formula, system, theory, computed thin-slab band gap including surface states before the reaction [eV], computed thin-slab Eg at the TS including surface states [eV], computed thin-slab band gap with surface states for the product surface after any gaseous product has desorbed [eV]
"SiO2(101) (α-cristobalite, 4.9 single silanols/nm²)", "reaction O-AlMeCl* + H2 → O-AlHCl* + CH4 (co-reactant's ligand exchange; following O-H* + AlMe2Cl → O-AlMeCl* + CH4; the grafted Al is bonded to one O and one OH of the surface), 1.63 nm² cell", r2SCAN+rVV10, 5.51, 4.61, 5.94